HSE06 gives a NH-decorated O vacancy near the interface of orthorhombic Hf0.5Zr0.5O2(100) on an amorphous Al2O3 layer (distance from interface 1 into the amorphous Al2O3: 0.0 Å) (remark: one site in one model; the passivant doesn't stay bonded at the defect; this method missed its lab check) an Et − EV (+4/+3, o-Hf0.5Zr0.5O2) of 1.53 eV, an Et − EV (+3/+2, o-Hf0.5Zr0.5O2) of 1.75 eV and an Et − EV (+2/0, o-Hf0.5Zr0.5O2) of 1.97 eV. r2SCAN+rVV10 gives antipolar orthorhombic (Pbca) ZrO2 with Er on 6.25% of the cation sites and compensating vacancies on 1.56% of the O sites (clamped to the polar phase's (111) plane at -2% biaxial strain, in its own lowest orientation, one quasi-random Zr30Er2O63 cell) (remark: not checked against measurements) an energy relative to the polar o-phase (Pca2_1) film of -11.0 meV per formula unit. r2SCAN on HSE06 geometries predicts that a nearest-neighbor Cl(O)–F(O) pair in monoclinic zirconia [P21/c] (charge -1, spin 1/2, on the O site with 3 Zr at a mean 2.09 Å and the O site with 3 Zr at a mean 2.09 Å, about C1 symmetry, nucleus: Zr with 7 O at 2.06 to 2.26 Å, 3.19 Å from the atom with the most spin) (remark: hardly checked against measurements for such a metal; this charge is never the stable one; the orbital term is left out, and may be large; the isotropic part lacks core polarization; in a test radical the isotropic part was over 25% off the all-electron value) has a Zr-91 spin-dipolar hyperfine constant A_dip (A∥ = A_iso + 2A_dip) of -5.23 MHz. HSE06 on r2SCAN geometries gives Pt on Si's site at the Frank partial of vacancy type in Si [Fd-3m] (Burgers vector 1/3⟨111⟩, line along ⟨110⟩, fault plane (111), core structure: 5/7 ring, with every atom fourfold, one defect per 15.4 Å of line) (remark: not checked against measurements) a thermodynamically stable defect charge state at the core, midgap Fermi level of 0.00 e, an equilibrium charge state q in the bulk for EF = E_VBM + Eg/2 of 0.00 e, a charge transition level ε(0/-1) at the dislocation core, relative to the bulk VBM of 0.71 eV, a charge transition level ε(-1/-2) at the dislocation core, relative to the bulk VBM of 0.84 eV, a charge transition level ε(+2/+1) in the bulk, relative to the VBM of 0.07 eV and a charge transition level ε(+1/0) in the bulk, relative to the VBM of 0.35 eV.